Computed values

Ba2HfFeO6 (Fm-3m, no. 225), Hf_Ba (q = 0) defect, calculated in a cell of 30 atoms
functional: PBEsol
remark: doubtful: the cells may be in different spin or electronic states, so their differences needn't come from the stated change
density of electronic states g(E) within roughly 0.4 eV on either side of the Fermi level: 0.293 states/eV per atom
spin polarisation near the Fermi level: -24.38 %
total spin magnetic moment of the cell: 13.55 μB
largest atomic spin magnetic moment: 3.688 μB